First-principles data

formula & case & theory & remark & E_B(O 1s) − ⟨E_B(O 1s, defect-free film)⟩ [eV] \\
\hline
amorphous InGaZnO4 of low density (5.24 g/cm³) & O atom (of a hydroxyl; neighbours Zn at 1.98 Å (which has 4 O), In at 2.15 Å (5 O), In at 2.31 Å (4 O); H at 0.967 Å; 0.97 Å from the defect) at interstitial H (charge -1; as a hydroxyl; nearest metals Zn at 2.5 Å, In at 2.7 Å, In at 2.7 Å, Zn at 3.1 Å and In at 3.3 Å) & LAK ΔSCF on r2SCAN geometries & a learned potential made the glass; it may ionize in a larger cell; metals trap two of the electrons, and in HSE06 such forms are almost never as stable as charge +1; includes a lasting rearrangement of the glass; without the cell's charged background, about 0.2 eV higher per unit of positive charge & 1.19 \\